1. MgLaNi2As2 [P-3m1, #164]: BLYP computed band gap 0.00 eV
2. ordered Hg0.25Zn0.75S0.5Se0.5 [Pm, #6]: r2SCAN meta-GGA computed band gap 1.24 eV
3. HfAgCu [I4mm]: AM05 computed band gap 0.00 eV
4. Nb2TaMo [Fm-3m, #225]: HSE06 hybrid DFT computed band gap 0.00 eV
5. Si3C [P3m1], at 3 GPa: DFT-LDA computed band gap 0.00 eV
6. Sc6CuAuIn4 [I4/mmm], -1.5% biaxial strain in the (001) plane: HSE06 hybrid DFT computed band gap 0.00 eV
7. Mg2Cd3S4Se [R3m], +0.75% biaxial strain in the (10-10) plane: HSE06 hybrid DFT computed band gap 2.04 eV
8. zinc-blende CdS [F-43m, #216], +1.5% axial strain in the [111] direction: HSE06 hybrid DFT computed band gap 2.08 eV; vs observed: unstrained CdS (sphalerite, F-43m): band gap = 2.42 eV (298 K)
9. PtNiCu2 [P4/mmm, #123]: HSEsol computed band gap 0.00 eV
10. ordered W0.5Mo0.5Pt [Pmm2, #25]: PBEsol+DMFT computed band gap 0.00 eV
11. MnCoPtNi [Pmmm], +1.5% biaxial strain in the (001) plane, other dimensions held: HSE06 hybrid DFT computed band gap 0.00 eV
12. W2VMo3Cr2 [I4mm, #107]: r2SCAN meta-GGA computed band gap 0.00 eV
13. ordered CdS0.25Se0.5Te0.25 [I-42m, #121]: r2SCAN meta-GGA computed band gap 1.09 eV
14. Ag2ZnAsS4 [I-42m, #121]: r2SCAN+SOC computed band gap 0.00 eV
15. Ag3NiIn2 [Pm]: DFT (PBEsol) computed band gap 0.00 eV
16. LuSbS [I4/mmm, #139]: r2SCAN meta-GGA computed band gap 0.00 eV